Calculated properties

compound  symmetry  functional  result
Ir₄Zn₂GaGe  P4/mmm  r2SCAN  DOS at the Fermi level (SOC included) 0.17 per eV per atom
Cu₆TiTaS₈  P4̄m2  r2SCAN  DOS at the Fermi level (SOC included) 0.64 per eV per atom; cohesion energy calculated with SO coupling 4.42 eV per atom
La6Ni2Ir  P21/c  r2SCAN  DOS at the Fermi level (SOC included) 0.92 per eV per atom; cohesion energy calculated with SO coupling 4.61 eV per atom
Au₄BiSb  Amm2  r2SCAN  DOS at the Fermi level (SOC included) 0.38 per eV per atom